TiN in Fm-3m, under a constant hydrostatic pressure of 4 GPa, in tension along [111], other stresses relaxed, stress and strain counted from the hydrostatic state by DFT-r2SCAN (remark: past the first instability in r2SCAN) -> interatomic distance of the most elongated Ti-N neighbor pair at 47.5% strain in tension 2.423 Å